First-principles data

Formula, Symmetry, Case, Theory, Remark, Surface energy σ [J/m²]
Sc₂SiSe, R3̄m, "(112̄0) face, 5.7 Å film", DFT (r2SCAN), -, 1.5
PdCuZnAl, F4̄3m, "(110) face, 8.4 Å film", r²SCAN+SOC, -, 1.4
FeIr₂, P3̄m1, "(112̄0) face, 4.0 Å film", DFT (PBEsol), -, 3.1
barium zincate, Pna2₁, "(100) face, 6.3 Å film", DFT (r2SCAN), -, 0.5
CaYIr, F4̄3m, "(110) face, 7.1 Å film", hybrid DFT (HSE06), doubtful: it includes the strain energy of another functional's geometry, 0.9
Ti3W4, R-3m, "(0001) surface, 6.3 Å film", DFT (PBEsol), -, 3.5
In₅GaAs₂Sb₄, C2, "(100) face, 6.7 Å film", r²SCAN+D3(BJ)-ATM, -, 0.6
nickel monoboride, Pnma, "(010) face, 8.9 Å film", BEEF-vdW, doubtful: it includes the strain energy of another functional's geometry, 2.6
Sr₈Ca, I4/mmm, "(001) face, 8.8 Å film", DFT (PBEsol), -, 0.4
AgTlI2, I4/mcm, "(100) surface, 4.1 Å film", r²SCAN+SOC, doubtful: it includes the strain energy of another functional's geometry, 0.1
BaPt₄In₆, I4̄2m, "(001) face, 14.9 Å film", HSE12, doubtful: it includes the strain energy of another functional's geometry, 1.2
Ti₂Nb₅Mo, I4/mmm, "(100) face, 4.6 Å film", hybrid DFT (HSE06), doubtful: it includes the strain energy of another functional's geometry, 2.2